Computed values

Rb2CuVCl6 (P-3m1, #164); r²SCAN+U+rVV10; saturation magnetization 0.096 T
Tl6OsF12 (P-1, #2); r²SCAN; saturation magnetization 0.063 T
Mn3SeS3 (I-43m, #217); r²SCAN; saturation magnetization 1.15 T; spin polarization at E_F 100 %
Mn5Sb2 (Ibam, #72); r²SCAN; saturation magnetization 0.13 T; spin polarization at E_F -54 %
UH2Cl2 (R-3m, #166); r²SCAN+rVV10; saturation magnetization 0.29 T
PdPt (Pmmn, #59); r²SCAN; saturation magnetization 0.33 T; spin polarization at E_F -37 %
Hf3Co8Au (P3m1); r²SCAN; saturation magnetization 0.76 T; spin polarization at E_F -51 %
CrPtGa (Cm, #8); r²SCAN; saturation magnetization 0.046 T; spin polarization at E_F 19 %
Ba2AgZnN (P21/m, #11); r²SCAN+rVV10; saturation magnetization 0.035 T; spin polarization at E_F -3 %
Eu2SeBr2 (P-3m1, #164); r²SCAN+rVV10; saturation magnetization 1.02 T
Sc4IrZn3 (P4/mmm); r²SCAN; saturation magnetization 0.004 T; spin polarization at E_F 3 %
ZrPd2Zn3 (P4mm, #99); r²SCAN; saturation magnetization 0.080 T; spin polarization at E_F 2 %
CaPaMo2O8 (I-4, #82); r²SCAN+U; saturation magnetization 0.24 T
CeCr2Al20 (Fd-3m); r²SCAN; saturation magnetization 0.095 T; spin polarization at E_F 10 %
MgFeRh4Ga2 (P4/mmm, #123); r²SCAN; saturation magnetization 0.48 T; spin polarization at E_F -6 %
NbCo4Ga3 (R-3m, #166); r²SCAN; saturation magnetization 0.31 T; spin polarization at E_F 8 %
Na2PbMnBr8 (P2/m, #10); r²SCAN+U+rVV10; saturation magnetization 0.11 T; spin polarization at E_F 11 %
Tl2Cr3S6 (C2/m, #12); r²SCAN; saturation magnetization 0.41 T; spin polarization at E_F 45 %
Ca3LaTi4O12 (Pm); r²SCAN+U; saturation magnetization 0.051 T; spin polarization at E_F 97 %
ScMnNi (Imma, #74); r²SCAN; saturation magnetization 0.78 T; spin polarization at E_F -38 %
AgRh2F12 (P-1, #2); r²SCAN+rVV10; saturation magnetization 0.30 T; spin polarization at E_F -100 %
K2PuCl4F2 (C2/m); r²SCAN+rVV10; saturation magnetization 0.21 T
Nb2CrPd9 (P4/mmm, #123); r²SCAN; saturation magnetization 0.28 T; spin polarization at E_F 50 %
Cu2AuCl6 (C2/c, #15); r²SCAN+U+rVV10; saturation magnetization 0.057 T; spin polarization at E_F -100 %